Task: estimate the LDA result for Mg2SiGeO6 in Cm, no. 8 (sheared by +1.12% between the [010] and [100] axes).
Answer: electron band mass 0.37 mₑ